| Compound | System | Theory | Remark | Result |
|---|---|---|---|---|
| amorphous In-Ga-Zn oxide (In:Ga:Zn = 5:1:3) | In atom (neighbours O at 2.03, 2.05, 2.10 and 2.12 Å; nearest metal In at 3.18 Å; 2.35 Å from the defect) at an O vacancy (charge +1; the missing O was bonded to 4 In; nearest metals In at 2.0 Å, In at 2.3 Å, In at 2.4 Å, In at 2.6 Å and In at 3.7 Å) | LAK on r2SCAN geometries | not checked against measurements; a learned potential made the glass; it may ionize in a larger cell; the isotropic part lacks core polarization; this form is never the stable one in HSE06 | ¹¹⁵In isotropic hyperfine coupling constant 102 MHz; ¹¹⁵In hyperfine coupling tensor principal component (smallest in magnitude) 96.0 MHz; ¹¹⁵In hyperfine coupling tensor principal component (intermediate in magnitude) 98.0 MHz; ¹¹⁵In hyperfine coupling tensor principal component (largest in magnitude) 114 MHz |
| a-Al2O3 (7.2 OH/nm²) | Mo(C6H6)2 adsorbed, lateral cell area 1.11 nm², under 10 Pa of gas | transition-state theory on optB88-vdW//r2SCAN+rVV10 | not checked against measurements; a structure isn't fully relaxed; one patch of a glass that a learned potential made; the slab has a lower form | log10 θ_eq of the intact molecule at 250 °C, neglecting reactions -3.5 |
| gas-phase oxidative addition Ir(C2H4)Cp + H2 → IrH2(C2H4)Cp | - | r2SCAN-D4//ωB97X-D3(BJ) | the same calculation in ωB97M-V missed its lab check on transition metals' reaction enthalpies | ΔH of reaction at 298 K -186.1 kJ mol⁻¹ |
| isolated neutral Mg–Cd atom pair | zero of energy at infinitely separated atoms, lowest electronic state obtained | scalar-relativistic PBE0 | not checked against measurements | potential energy of interaction with the atoms 3 Å apart 0.008 eV |